Relaxed structures from a DFT study of the etch step *Zr + *OH + HF(g) → *Zr-F + H2O(g) (HF turning OH into H2O; once the site has reacted with 1 HF) on bare monoclinic ZrO2(-111)

They can include metastable forms and reference structures, such as a clean host or a free molecule. Learned potentials proposed many of the starting structures, and made any amorphous part.

A slab (F2O71Zr36), relaxed in r2SCAN+rVV10 with the first 36 atoms held:
109
Lattice="11.9703 0 0 -4.9808 11.1149 0 0 0 25" pbc="T T F"
O 8.003 3.232 6
O 2.352 6.937 6
O -3.298 10.642 6
O 10.682 0.442 6.446
O 5.031 4.147 6.446
O -0.619 7.852 6.446
O 4.436 0.532 6.537
O -1.214 4.237 6.537
O 5.106 7.942 6.537
O 8.232 0.659 6.927
Zr 9.528 2.347 6.899
O 2.582 4.364 6.927
Zr 3.877 6.052 6.899
O -3.069 8.069 6.927
Zr -1.773 9.757 6.899
O 1.8 2.027 7.142
O 8.12 5.732 7.142
O 2.47 9.437 7.142
Zr 3.832 2.599 7.155
Zr -1.819 6.304 7.155
Zr 4.501 10.009 7.155
Zr 6.307 0.128 7.431
Zr 0.589 0.353 7.428
Zr 0.657 3.833 7.431
Zr 6.909 4.058 7.428
Zr 6.976 7.538 7.431
Zr 1.258 7.763 7.428
O 5.876 2.143 7.948
O 0.226 5.848 7.948
O 6.546 9.553 7.948
O -0.562 2.257 8.149
O 5.758 5.962 8.149
O 0.108 9.667 8.149
O 8.593 3.098 8.498
O 2.943 6.803 8.498
O -2.708 10.508 8.498
O 3.778 2.975 9.126
O -1.871 6.672 9.139
O 4.443 10.378 9.145
O 6.702 0.214 9.514
O 1.044 3.918 9.511
O 7.366 7.634 9.511
O 0.247 0.31 9.736
O 6.551 4.01 9.736
O 0.922 7.728 9.737
Zr -0.11 5.776 10.045
Zr 6.203 9.488 10.047
Zr 5.556 2.065 10.057
O 4.249 0.463 10.152
O -1.396 4.181 10.199
O 4.916 7.886 10.176
Zr -0.296 2.306 10.301
Zr 6.056 6.003 10.306
Zr 0.395 9.71 10.289
Zr 8.594 3.608 10.51
Zr 2.974 7.332 10.521
Zr -2.671 11.002 10.486
O 9.746 1.726 10.591
O -1.554 9.134 10.621
Zr 2.807 3.848 10.728
O 4.109 5.429 10.654
Zr 8.443 0.155 10.791
Zr -2.862 7.529 10.767
O 1.772 1.884 11.076
O 8.11 5.602 11.059
O 2.456 9.318 11.096
O 7.306 1.986 11.299
O 1.651 5.7 11.287
O -3.997 9.396 11.301
O 4.466 2.839 11.634
O -1.072 6.655 11.665
O 5.244 10.362 11.677
O 6.131 6.653 12.289
O 0.445 10.289 12.304
O -0.227 2.814 12.352
O 9.004 3.641 12.6
O -2.372 11.083 12.627
O 3.27 7.364 12.656
O 2.457 3.763 12.842
O 8.13 0.11 12.908
O -3.175 7.466 12.873
O 6.437 3.956 13.138
Zr 1.538 1.784 13.235
Zr 7.745 5.524 13.416
Zr 2.032 5.775 13.365
Zr 2.138 9.282 13.374
Zr -3.59 9.48 13.374
Zr 7.703 2.15 13.482
Zr 4.522 3.358 13.588
Zr -1.11 7.027 13.635
O 0.912 7.594 13.649
O 0.292 0.207 13.679
Zr 5.224 10.737 13.652
Zr -1.312 3.576 13.874
O 0.135 5.206 13.917
Zr 5.148 7.292 13.883
Zr -0.477 11.004 13.913
O 5.783 1.644 13.977
O 6.484 8.97 13.955
O 9.774 1.625 14.176
O 3.914 5.372 14.233
O -1.71 9.111 14.245
O 3.297 1.759 14.324
O -2.288 5.488 14.3
O 4.005 9.176 14.345
F 0.413 2.678 14.839
O 6.613 6.304 14.806
O 1.031 10.109 14.802
F 8.138 3.452 15.021

A slab (F2O71Zr36), relaxed in r2SCAN+rVV10 with the first 36 atoms held:
109
Lattice="11.9703 0 0 -4.9808 11.1149 0 0 0 25" pbc="T T F"
O 8.003 3.232 6
O 2.352 6.937 6
O -3.298 10.642 6
O 10.682 0.442 6.446
O 5.031 4.147 6.446
O -0.619 7.852 6.446
O 4.436 0.532 6.537
O -1.214 4.237 6.537
O 5.106 7.942 6.537
O 8.232 0.659 6.927
Zr 9.528 2.347 6.899
O 2.582 4.364 6.927
Zr 3.877 6.052 6.899
O -3.069 8.069 6.927
Zr -1.773 9.757 6.899
O 1.8 2.027 7.142
O 8.12 5.732 7.142
O 2.47 9.437 7.142
Zr 3.832 2.599 7.155
Zr -1.819 6.304 7.155
Zr 4.501 10.009 7.155
Zr 6.307 0.128 7.431
Zr 0.589 0.353 7.428
Zr 0.657 3.833 7.431
Zr 6.909 4.058 7.428
Zr 6.976 7.538 7.431
Zr 1.258 7.763 7.428
O 5.876 2.143 7.948
O 0.226 5.848 7.948
O 6.546 9.553 7.948
O -0.562 2.257 8.149
O 5.758 5.962 8.149
O 0.108 9.667 8.149
O 8.593 3.098 8.498
O 2.943 6.803 8.498
O -2.708 10.508 8.498
O 3.776 2.95 9.138
O -1.883 6.633 9.139
O 4.442 10.359 9.137
O 6.694 0.216 9.514
O 1.038 3.916 9.523
O 7.362 7.622 9.51
O 0.245 0.312 9.743
O 6.562 4.005 9.737
O 0.908 7.709 9.731
Zr 6.209 9.483 10.048
Zr 5.543 2.069 10.051
Zr -0.107 5.774 10.051
O 4.259 0.468 10.209
O 4.922 7.884 10.21
O -1.39 4.171 10.27
Zr 6.048 5.995 10.287
Zr 0.396 9.696 10.288
Zr -0.289 2.3 10.355
Zr 8.617 3.598 10.525
Zr 2.968 7.312 10.518
Zr -2.679 10.998 10.487
O 9.723 1.723 10.587
O 4.092 5.426 10.593
O -1.567 9.129 10.573
Zr 2.809 3.846 10.748
Zr 8.447 0.123 10.756
Zr -2.854 7.537 10.754
O 1.806 1.88 11.069
O 8.099 5.585 11.077
O 2.446 9.29 11.06
O 7.301 1.988 11.308
O 1.648 5.684 11.297
O -4.004 9.399 11.288
O 4.566 2.944 11.665
O -1.072 6.681 11.656
O 5.244 10.374 11.66
O 6.053 6.498 12.304
O 0.396 10.165 12.316
O -0.258 2.654 12.397
O -2.404 11.052 12.633
O 8.92 3.639 12.718
O 3.24 7.333 12.659
O 8.074 0.016 12.834
O 2.455 3.735 12.842
O -3.2 7.482 12.831
Zr 1.5 1.755 13.237
Zr 7.689 2.035 13.386
Zr 7.727 5.55 13.372
Zr 2.018 5.744 13.383
Zr 2.106 9.228 13.376
Zr -3.626 9.471 13.379
O 6.537 3.858 13.641
Zr -1.141 7.027 13.636
Zr 5.177 10.709 13.646
Zr 4.512 3.294 13.65
O 0.898 7.547 13.696
O 0.259 0.17 13.752
O 5.762 1.521 13.892
O 0.091 5.191 13.872
Zr 5.119 7.257 13.906
O 6.429 8.929 13.851
Zr -0.503 10.945 13.921
Zr -1.306 3.618 14.056
O 9.568 1.556 14.184
O 3.309 1.73 14.331
O 3.892 5.344 14.261
O -2.363 5.541 14.289
O -1.751 9.077 14.262
O 3.979 9.154 14.353
F 0.546 2.692 14.821
O 6.634 6.366 14.802
O 1.014 10.062 14.808
F 10.248 3.505 15.928
